| compound | space group | method | remark | enthalpy of formation [eV/atom] |
|---|---|---|---|---|
| Ir₃WO₈ | Immm, No. 71 | LDA | doubtful: it includes the strain energy of another functional's geometry | -1.54 |
| UCo₂Ni₂In | C222₁, No. 20 | PBEsol | - | -0.16 |
| Sr₃Ga₂As₄ | C2/m, No. 12 | r2SCAN | - | -1.00 |
| Cs₄KCuO₂Te | P4/mmm, No. 123 | PBEsol | - | -1.07 |
| NbMoAl₆ | P4/mmm, No. 123 | r²SCAN+rVV10 | - | -0.39 |
| TiRh₄In₃ | I4/mmm, No. 139 | LAK | doubtful: it includes the strain energy of another functional's geometry | -0.60 |
| K2SBr3F3 | Fmm2 | r2SCAN | - | -1.59 |
| SrCaAu2Pb2 | P-3m1 | PET-OMat-S (machine-learned potential) | - | -0.57 |
| Zr₂InN MAX phase | - | TM | doubtful: it includes the strain energy of another functional's geometry | -1.20 |
| TaAlRu | Pmma, No. 51 | PET-OMAD-S (machine-learned potential) | - | -0.31 |
| Cd₂Pb₃SnS₆ | P3m1, No. 156 | r2SCAN | doubtful: it includes the strain energy of another functional's geometry | -0.63 |
| Fe₂CoNi₈ | C2/m, No. 12 | SevenNet-l3i5 (machine-learned potential) | - | -0.07 |